Simulation summary

crystal & system & method & remark & average length of the bonds undergoing the stretching vibration [Å] & Cartesian interatomic force constant along the bond [eV/Å²] \\
\hline
Ru(0001) (clean) & band of the N-H stretch of NH bonded to three Ru (one mode per cell) at the reacting site after the step NH2* → NH* + H* (earlier: NH2 is adsorbed alone), cell area 1.0 nm² & r2SCAN+rVV10 & the product may have lower forms & 1.019 & 40.2 \\